DFT results

With r2SCAN ΔSCF, we obtain for a Ga atom (with a share of the trapped electrons; neighbours O at 1.86, 1.87 and 2.00 Å; nearest metal In at 2.77 Å; 1.63 Å from the defect) at an O vacancy (charge 0; the missing O was bonded to 1 In and 1 Ga; nearest metals In at 1.6 Å, Ga at 1.6 Å, In at 3.2 Å, Zn at 3.6 Å and Ga at 3.8 Å) in amorphous InGaZnO4 with a low mass density of 4.75 g cm⁻³ (remark: not checked against measurements; a learned potential made the glass) a Ga 2p BE shift vs. mean Ga BE of the defect-free film of -0.09 eV.
Calculations on a Ga atom (neighbours O at 1.84, 1.87 and 1.87 Å; H at 1.57 Å; nearest metal In at 3.01 Å; 1.57 Å from the defect) at an O vacancy holding one H (charge +1; as H on metal; the missing O was bonded to 2 Ga and 1 Zn; nearest metals Ga at 1.8 Å, Zn at 2.1 Å, Ga at 2.3 Å, Zn at 2.9 Å and In at 3.2 Å) in amorphous In-Ga-Zn-O (In:Ga:Zn = 2:1:2) with LAK ΔSCF on r2SCAN geometries (remark: not checked against measurements; a learned potential made the glass; without the cell's charged background, about 0.2 eV higher per unit of positive charge) yield a Ga 2p BE shift vs. mean Ga BE of the defect-free film of 0.11 eV.
With LAK ΔSCF on r2SCAN geometries, we obtain for a Ga atom (neighbours O at 1.81, 1.83 and 1.92 Å; H at 1.60 Å; nearest metal Ga at 3.06 Å; 1.6 Å from the defect) at an O vacancy holding two H (charge +2; as one H on metal and a hydroxyl; the missing O was bonded to 2 In and 2 Ga; nearest metals Ga at 2.0 Å, In at 2.2 Å, Ga at 2.2 Å, In at 2.7 Å and Ga at 3.4 Å) in a-In-Ga-O (cation ratio In:Ga = 3:1) (remark: not checked against measurements; a learned potential made the glass; without the cell's charged background, about 0.2 eV higher per unit of positive charge) a Ga 2p BE shift vs. mean Ga BE of the defect-free film of 0.53 eV.
With PBEsol ΔSCF on HSE06 geometries, we obtain for a Ga atom (bonded to 4 O at 1.82 to 1.90 Å; 2.9 Å from the defect's centre; 6.9 Å into the amorphous InGaZnO4 from the interface) at an O vacancy (charge +2; 5.2 Å into the amorphous InGaZnO4 from the interface) in a stack of all-amorphous HfO2-on-InGaZnO4 stack (remark: atoms' shifts narrowly missed their lab check; one small model of the interface; includes a wider rearrangement of the stack; atoms move off their sites) a Ga 2p core-level shift relative to the same atom in the defect-free structure of -0.15 eV, a ΔE_B^initial(Ga 2p) vs. the same atom without the defect of -0.14 eV and a contribution of final-state screening to the gallium 2p XPS shift compared with the same atom without the defect of -0.01 eV.
With HSE06 ΔSCF, we obtain for a Ga atom (bonded to 6 O at 1.83 to 2.13 Å; 0.7 Å into the β-Ga2O3 from the interface) in a stack of amorphous SiO2 on β-Ga2O3(010) (remark: atoms' shifts narrowly missed their lab check; one small model of the interface) a ΔBE of Ga 2p (reference: mean line inside β-Ga2O3) of -0.65 eV.
With r2SCAN ΔSCF, we obtain for a P_N center in wurtzite GaN (space group P6_3mc) (charge 0, atom: Ga with 3 N at 1.94 Å and 1 P at 2.20 Å, 2.2 Å from the defect) (remark: such values missed their lab check, which had only other elements) a ΔE_B(Ga 2p) relative to the perfect crystal of -0.14 eV, a Ga 2p initial-state CLS vs. defect-free bulk of 0.10 eV and a core-hole screening component of the gallium 2p XPS chemical shift vs. the defect-free crystal of -0.24 eV.
With HSE06 ΔSCF, we obtain for a Ga atom (bonded to 4 As at 2.45 to 2.46 Å; 7.8 Å into the GaAs from the interface) in a stack of pseudomorphic Al0.25Ga0.75As on GaAs(001) (remark: atoms' shifts narrowly missed their lab check; one small model of the interface; the alloy is an ordered stand-in) a Ga 2p core-electron binding energy shift (ΔCEBE), with the GaAs interior average set to zero of 0.00 eV.
Calculations on a Ga atom (neighbours O at 1.80, 1.80, 1.85 and 1.91 Å; nearest metal Zn at 2.98 Å; 2.42 Å from the defect) at interstitial H (charge +1; as a hydroxyl; nearest metals Ga at 2.4 Å, Zn at 2.5 Å, Ga at 3.2 Å, In at 3.3 Å and In at 3.6 Å) in amorphous In-Ga-Zn-O (In:Ga:Zn = 1:1:2) with r2SCAN ΔSCF (remark: not checked against measurements; a learned potential made the glass; without the cell's charged background, about 0.2 eV higher per unit of positive charge) yield a Ga 2p BE shift vs. mean Ga BE of the defect-free film of 0.17 eV.
With LAK ΔSCF on r2SCAN geometries, we obtain for a Ga atom (with a share of the trapped electrons; neighbours O at 1.95, 1.98 and 2.02 Å; nearest metal In at 2.84 Å; 4.28 Å from the defect) at an O vacancy holding one H (charge -1; as H on metal; the missing O was bonded to 1 In and 2 Ga; nearest metals Ga at 1.6 Å, Ga at 2.2 Å, In at 2.5 Å, Ga at 2.7 Å and Ga at 3.5 Å) in amorphous In-Ga-Zn-O (In:Ga:Zn = 2:3:1) (remark: not checked against measurements; a learned potential made the glass; it may ionize in a larger cell; metals trap two of the electrons, and in HSE06 such forms are almost never as stable as charge +1; without the cell's charged background, about 0.2 eV higher per unit of positive charge) a Ga 2p BE shift vs. mean Ga BE of the defect-free film of -0.63 eV.
Calculations on a Ga atom (with a share of the trapped electrons; neighbours O at 1.86, 1.92 and 1.94 Å; nearest metal Ga at 2.41 Å; 2.48 Å from the defect) at interstitial H (charge -1; as a hydroxyl; nearest metals Ga at 2.5 Å, Ga at 2.6 Å, Ga at 2.6 Å, Ga at 2.7 Å and Ga at 3.0 Å) in amorphous-phase Ga2O3 with LAK ΔSCF on r2SCAN geometries (remark: not checked against measurements; a learned potential made the glass; metals trap two of the electrons, and in HSE06 such forms are almost never as stable as charge +1; without the cell's charged background, about 0.2 eV higher per unit of positive charge) yield a Ga 2p BE shift vs. mean Ga BE of the defect-free film of -0.50 eV.
With HSE06 ΔSCF, we obtain for a Ga atom (bonded to 1 O at 1.80 Å and 2 As at 2.42 to 2.50 Å; 0.0 Å from the defect's centre; 0.9 Å into the In0.5Ga0.5As from the interface) at a Ga dangling bond (backed by two As and one O) (charge +1; 0.9 Å into the In0.5Ga0.5As from the interface) in a stack of Al2O3 on cation-terminated In0.5Ga0.5As(001) (remark: atoms' shifts narrowly missed their lab check; one small model of the interface; the alloy is an ordered stand-in) an E_B(Ga 2p) − ⟨E_B⟩(Ga 2p inside defect-free In0.5Ga0.5As) of 0.82 eV.
With HSE06 ΔSCF on r2SCAN geometries, we obtain for a Ga atom (neighbours O at 1.86, 1.99, 1.99 and 2.17 Å; H at 1.63 Å; nearest metal Zn at 2.91 Å; 1.63 Å from the defect) at interstitial H (charge -1; as H on metal; nearest metals Ga at 1.6 Å, Zn at 1.8 Å, Zn at 2.8 Å, Ga at 2.9 Å and Ga at 2.9 Å) in a-Ga-Zn-O (cation ratio Ga:Zn = 1:2) (remark: not checked against measurements; a learned potential made the glass; usually not the lowest form at this charge; without the cell's charged background, about 0.2 eV higher per unit of positive charge) a Ga 2p BE shift vs. mean Ga BE of the defect-free film of -0.01 eV.
With LAK ΔSCF on r2SCAN geometries, we obtain for a Ga atom (neighbours O at 1.83, 1.87, 1.99 and 2.12 Å; H at 1.65 Å; nearest metal Zn at 2.72 Å; 1.65 Å from the defect) at interstitial H (charge -1; as H on metal; nearest metals Ga at 1.7 Å, In at 2.1 Å, In at 2.4 Å, Zn at 2.8 Å and In at 3.0 Å) in amorphous In-Ga-Zn-O (In:Ga:Zn = 1:2:1) (remark: not checked against measurements; a learned potential made the glass; usually not the lowest form at this charge; includes a lasting rearrangement of the glass; without the cell's charged background, about 0.2 eV higher per unit of positive charge) a Ga 2p BE shift vs. mean Ga BE of the defect-free film of -0.35 eV.
With HSE06 ΔSCF on r2SCAN geometries, we obtain for a Ga atom (neighbours O at 1.82, 1.85 and 1.86 Å; H at 1.60 Å; nearest metal Ga at 3.05 Å; 1.6 Å from the defect) at interstitial H (charge -1; as H on metal; nearest metals Ga at 1.6 Å, In at 1.9 Å, Ga at 2.7 Å, In at 2.9 Å and Ga at 3.0 Å) in a-In-Ga-O (cation ratio In:Ga = 1:1) (remark: not checked against measurements; a learned potential made the glass; usually not the lowest form at this charge; without the cell's charged background, about 0.2 eV higher per unit of positive charge) a Ga 2p BE shift vs. mean Ga BE of the defect-free film of -0.15 eV.
Calculations on a Ga atom (neighbours O at 1.82, 1.82 and 1.91 Å; H at 1.54 Å; nearest metal In at 3.01 Å; 1.54 Å from the defect) at interstitial H (charge -1; as H on metal; nearest metals Ga at 1.5 Å, Ga at 2.5 Å, In at 2.6 Å, In at 3.0 Å and In at 3.1 Å) in amorphous In-Ga-Zn-O (In:Ga:Zn = 2:2:1) with r2SCAN ΔSCF (remark: not checked against measurements; a learned potential made the glass; usually not the lowest form at this charge; includes a lasting rearrangement of the glass; without the cell's charged background, about 0.2 eV higher per unit of positive charge) yield a Ga 2p BE shift vs. mean Ga BE of the defect-free film of -0.08 eV.
Calculations on a Ga atom (with a share of the trapped electrons; neighbours O at 1.82, 1.94 and 2.02 Å; nearest metal Zn at 2.34 Å; 2.41 Å from the defect) at interstitial H (charge -1; as a hydroxyl; nearest metals Ga at 2.4 Å, In at 2.7 Å, In at 2.7 Å, In at 2.8 Å and In at 2.8 Å) in amorphous In-Ga-Zn-O (In:Ga:Zn = 2:1:1) with LAK ΔSCF on r2SCAN geometries (remark: not checked against measurements; a learned potential made the glass; metals trap two of the electrons, and in HSE06 such forms are almost never as stable as charge +1; without the cell's charged background, about 0.2 eV higher per unit of positive charge) yield a Ga 2p BE shift vs. mean Ga BE of the defect-free film of -0.59 eV.
With r2SCAN ΔSCF, we obtain for a Ga atom (with a share of the trapped electrons; neighbours O at 1.92, 1.95 and 2.20 Å; nearest metal Ga at 2.81 Å; 1.52 Å from the defect) at an O vacancy holding one H (charge -1; as H on metal; the missing O was bonded to 1 In and 3 Ga; nearest metals Ga at 1.5 Å, Ga at 2.1 Å, Ga at 2.1 Å, In at 2.3 Å and In at 3.5 Å) in a-In-Ga-O (cation ratio In:Ga = 1:5) (remark: not checked against measurements; a learned potential made the glass; metals trap two of the electrons, and in HSE06 such forms are almost never as stable as charge +1; without the cell's charged background, about 0.2 eV higher per unit of positive charge) a Ga 2p BE shift vs. mean Ga BE of the defect-free film of -0.45 eV.
Calculations on a Ga atom (neighbours O at 1.80, 1.82, 1.86 and 2.00 Å; nearest metal Ga at 3.02 Å; 2.46 Å from the defect) at interstitial H (charge +1; as a hydroxyl; nearest metals Ga at 2.5 Å, Ga at 2.6 Å, In at 2.9 Å, In at 3.3 Å and Zn at 3.5 Å) in amorphous In-Ga-Zn-O (In:Ga:Zn = 1:3:2) with r2SCAN ΔSCF (remark: not checked against measurements; a learned potential made the glass; without the cell's charged background, about 0.2 eV higher per unit of positive charge) yield a Ga 2p BE shift vs. mean Ga BE of the defect-free film of 0.59 eV.
Calculations on a Ga atom (bonded to 4 N at 1.92 to 1.97 Å; 0.8 Å into the GaN from the interface at the Ga face (0001) of GaN) in a stack of Si3N4/GaN (polar faces) with PBEsol ΔSCF on HSE06 geometries (remark: atoms' shifts narrowly missed their lab check; one small model of the interface) yield a Ga 2p core-electron binding energy shift (ΔCEBE), with the GaN interior average set to zero of 0.12 eV, an initial-state shift ΔE_B of the Ga 2p level relative to its mean in the interior of the GaN of 0.08 eV and a final-state contribution to the Ga 2p core-level shift relative to the mean line inside the GaN of 0.04 eV.
With PBEsol ΔSCF on HSE06 geometries, we obtain for a Ga atom (bonded to 2 N at 1.84 to 1.85 Å and 1 O at 1.92 Å; 1.9 Å from the defect's centre; 1.5 Å into the Al0.25Ga0.75N from the interface at the Ga face (0001) of Al0.25Ga0.75N) at an N vacancy (charge +3; 1.5 Å into the Al0.25Ga0.75N from the interface at the Ga face (0001) of Al0.25Ga0.75N) in a stack of Al2O3/Al0.25Ga0.75N(0001) interface (remark: atoms' shifts narrowly missed their lab check; one small model of the interface; the glass has partly ordered; includes a wider rearrangement of the stack; atoms move off their sites; not converged with the cell's size) an E_B(Ga 2p) − ⟨E_B⟩(Ga 2p inside defect-free Al0.25Ga0.75N) of 2.14 eV and an initial-state contribution to the Ga 2p core-level shift relative to the mean line position inside defect-free Al0.25Ga0.75N of 2.08 eV.
Calculations on a Ga atom (neighbours O at 1.82, 1.83, 1.85 and 1.94 Å; nearest metal Zn at 2.99 Å; 3.6 Å from the defect) at interstitial H (charge +1; as a hydroxyl; nearest metals Zn at 2.6 Å, Zn at 2.7 Å, Zn at 2.8 Å, Zn at 3.0 Å and Zn at 3.0 Å) in a-Ga-Zn-O (cation ratio Ga:Zn = 1:5) with HSE06 ΔSCF on r2SCAN geometries (remark: not checked against measurements; a learned potential made the glass; includes a lasting rearrangement of the glass; without the cell's charged background, about 0.2 eV higher per unit of positive charge) yield a Ga 2p BE shift vs. mean Ga BE of the defect-free film of -0.19 eV.
Calculations on a Ga atom (with a share of the trapped electrons; neighbours O at 1.86, 1.91 and 1.97 Å; nearest metal Ga at 2.44 Å; 1.61 Å from the defect) at an O vacancy holding one H (charge -1; as H on metal; the missing O was bonded to 3 Ga; nearest metals Ga at 1.5 Å, Ga at 1.6 Å, Ga at 2.1 Å, Ga at 2.7 Å and Ga at 3.4 Å) in amorphous In-Ga-Zn-O (In:Ga:Zn = 1:4:1) with LAK ΔSCF on r2SCAN geometries (remark: not checked against measurements; a learned potential made the glass; metals trap two of the electrons, and in HSE06 such forms are almost never as stable as charge +1; without the cell's charged background, about 0.2 eV higher per unit of positive charge) yield a Ga 2p BE shift vs. mean Ga BE of the defect-free film of -1.05 eV.
With r2SCAN ΔSCF, we obtain for a Ga atom (with a share of the trapped electrons; neighbours O at 1.88, 1.90 and 1.98 Å; nearest metal Zn at 2.33 Å; 4.4 Å from the defect) at interstitial H (charge -1; as a hydroxyl; nearest metals Zn at 2.3 Å, Ga at 2.3 Å, Ga at 2.5 Å, Ga at 3.2 Å and Zn at 3.3 Å) in a-Ga-Zn-O (cation ratio Ga:Zn = 1:1) (remark: not checked against measurements; a learned potential made the glass; it may ionize in a larger cell; metals trap two of the electrons, and in HSE06 such forms are almost never as stable as charge +1; includes a lasting rearrangement of the glass; without the cell's charged background, about 0.2 eV higher per unit of positive charge) a Ga 2p BE shift vs. mean Ga BE of the defect-free film of -0.91 eV.
Calculations on a Va_P center in zinc-blende GaP (space group F-43m) (charge -1, atom: Ga with 3 P at 2.38 to 2.58 Å and 1 Ga at 2.77 Å, 2.0 Å from the defect) with HSE06 ΔSCF on r2SCAN geometries (remark: such values missed their lab check, which had only other elements) yield a ΔE_B(Ga 2p) relative to the perfect crystal of -0.54 eV.
Calculations on a Ga atom (bonded to 4 N at 1.95 Å; 5.9 Å into the GaN from the interface at the Ga face (0001) of GaN) in a stack of SiO2 on the polar faces of GaN with r2SCAN ΔSCF on HSE06 geometries (remark: atoms' shifts narrowly missed their lab check; one small model of the interface) yield a Ga 2p core-electron binding energy shift (ΔCEBE), with the GaN interior average set to zero of 0.00 eV.
Calculations on a Ga atom (neighbours O at 1.84, 1.88 and 1.93 Å; H at 1.56 Å; nearest metal Zn at 3.02 Å; 1.56 Å from the defect) at an O vacancy holding one H (charge -1; as H on metal; the missing O was bonded to 2 Ga and 2 Zn; nearest metals Ga at 1.8 Å, Ga at 2.2 Å, Zn at 2.4 Å, Zn at 2.6 Å and Zn at 2.9 Å) in amorphous In-Ga-Zn-O (In:Ga:Zn = 1:3:6) with HSE06 ΔSCF on r2SCAN geometries (remark: not checked against measurements; a learned potential made the glass; metals trap two of the electrons, and in HSE06 such forms are almost never as stable as charge +1; without the cell's charged background, about 0.2 eV higher per unit of positive charge) yield a Ga 2p BE shift vs. mean Ga BE of the defect-free film of 0.23 eV.
With HSE06 ΔSCF on r2SCAN geometries, we obtain for the Ga_In-Va_O associate in bixbyite In2O3 (space group Ia-3) (charge +2, on the In site with 6 O at 2.13 to 2.23 Å, atom: Ga with 5 O at 1.88 to 2.09 Å, part of the defect) (remark: such values missed their lab check, which had only other elements) a Ga 2p core-level binding energy shift relative to substitutional Ga on the In site in charge state 0 of 0.81 eV.
With LAK ΔSCF on r2SCAN geometries, we obtain for a Ga atom (neighbours O at 1.81, 1.82 and 1.84 Å; H at 1.65 Å; nearest metal In at 3.10 Å; 1.65 Å from the defect) at an O vacancy holding one H (charge +1; as H on metal; the missing O was bonded to 1 In, 1 Ga and 1 Zn; nearest metals Ga at 1.8 Å, In at 2.0 Å, Zn at 2.8 Å, In at 3.4 Å and Zn at 3.7 Å) in amorphous In-Ga-Zn-O (In:Ga:Zn = 5:1:6) (remark: not checked against measurements; a learned potential made the glass; without the cell's charged background, about 0.2 eV higher per unit of positive charge) a Ga 2p BE shift vs. mean Ga BE of the defect-free film of 0.44 eV.
With HSE06 ΔSCF on r2SCAN geometries, we obtain for a Ga atom (neighbours O at 1.85, 1.89, 2.04 and 2.08 Å; H at 1.63 Å; nearest metal Ga at 3.00 Å; 1.63 Å from the defect) at an O vacancy holding one H (charge -1; as H on metal; the missing O was bonded to 2 In and 2 Ga; nearest metals Ga at 1.9 Å, Ga at 2.4 Å, In at 2.5 Å, In at 2.6 Å and In at 2.7 Å) in a-In-Ga-O (cation ratio In:Ga = 1:2) (remark: not checked against measurements; a learned potential made the glass; metals trap two of the electrons, and in HSE06 such forms are almost never as stable as charge +1; without the cell's charged background, about 0.2 eV higher per unit of positive charge) a Ga 2p BE shift vs. mean Ga BE of the defect-free film of 0.01 eV.
Calculations on a Ga atom (neighbours O at 1.85, 1.87 and 1.89 Å; H at 1.54 Å; nearest metal Ga at 3.02 Å; 1.54 Å from the defect) at interstitial H (charge -1; as H on metal; nearest metals Ga at 1.5 Å, Ga at 1.8 Å, Ga at 3.0 Å, Ga at 3.1 Å and Ga at 3.2 Å) in a-Ga-Zn-O (cation ratio Ga:Zn = 5:1) with HSE06 ΔSCF on r2SCAN geometries (remark: not checked against measurements; a learned potential made the glass; usually not the lowest form at this charge; without the cell's charged background, about 0.2 eV higher per unit of positive charge) yield a Ga 2p BE shift vs. mean Ga BE of the defect-free film of -0.26 eV.
With HSE06 ΔSCF, we obtain for a Ga atom (bonded to 4 N at 1.95 to 1.97 Å; 3.4 Å from the defect's centre; 6.1 Å into the Al0.25Ga0.75N from the interface at the N face (000-1) of GaN) at interstitial H (charge +1; 4.9 Å into the Al0.25Ga0.75N from the interface at the N face (000-1) of GaN) in a stack of Al0.25Ga0.75N grown pseudomorphically on GaN(0001) (remark: atoms' shifts narrowly missed their lab check; one small model of the interface; the alloy is an ordered stand-in; includes this model's interface dipole) an E_B(Ga 2p) − ⟨E_B⟩(Ga 2p inside defect-free GaN) of 0.47 eV.
Calculations on the mean line of the regular Ga atoms inside the Al0.5Ga0.5N in a stack of Al0.5Ga0.5N grown pseudomorphically on GaN(0001) with r2SCAN ΔSCF on HSE06 geometries (remark: one small model of the interface; the alloy is an ordered stand-in; includes this model's interface dipole) yield a Ga 2p core-electron binding energy shift (ΔCEBE), with the GaN interior average set to zero of 0.20 eV.